First-principles data

Q: What does LDA on r2SCAN+rVV10 geometries give for a free-standing rutile (P42/mnm) TiO2(101) slab with 6 cation layers (pristine surface) (remark: not checked against measurements; these methods wrongly put other TiO2 phases below rutile)?
A: The relative energy E_rel (bulk P42/mnm rutile = 0) is 354.5 meV per cation.